Calculated properties

Formula  Case  Functional  Remark  no. of unpaired e⁻ (charge +2)  no. of unpaired e⁻ (charge +1)  no. of unpaired e⁻ (charge 0)  no. of unpaired e⁻ (charge -1)  Ta local moment for q = +2 (PAW sphere) [Bohr magnetons]  Ta local moment for q = +1 (PAW sphere) [Bohr magnetons]
zinc telluride (ZnTe)  Ta in an interstitial position  r2SCAN+rVV10  the spin is unsure; a lower state may be missing  3  2  1  0.0  1.65  1.10